According to optB88-vdW on rev-vdW-DF2 geometries, an ordered monolayer of the thiol C11H22S (R-SH → RS* + H*, R = undec-10-enyl, H* on a surface anion) on bare rutile TiO₂(110) (5.23 molecules per nm², 2 per cell) (remark: not checked against measurements; sensitive to the slab's thickness; not every molecule is bonded to the surface; protons moved, so the layer isn't quite the equation's product) has a reaction energy per molecule relative to the uncoated surface and gas-phase molecules (negative = favorable) of -1.85 eV.